With transition-state theory on r2SCAN+rVV10, we obtain for MoCl5 adsorbed on a full inhibitor layer of tris(dimethylamino)(methyl)silane (bound by SiMe(NMe2)3 + H* → SiC5H15N2* + C2H7N; 1.4 per nm²) on amorphous SiO₂ with 4.1 OH per 100 Å² of surface (1.45 nm² periodic slab model) (remark: not checked against measurements; one patch of a glass that a learned potential made; the adsorbed precursor is ionized, so this holds only at about one per cell; the slab has a lower form; with estimated vibrations) an activation energy of non-dissociative desorption at 400 °C (Arrhenius) of 0.71 eV, a log10(A_des / s⁻¹) for molecular desorption at 400 °C of 16.5, a lg(k_des/s⁻¹), molecular desorption, T = 250 °C of 9.7, a lg(k_des/s⁻¹), molecular desorption, T = 400 °C of 11.2 and a lg(k_des/s⁻¹), molecular desorption, T = 550 °C of 12.2.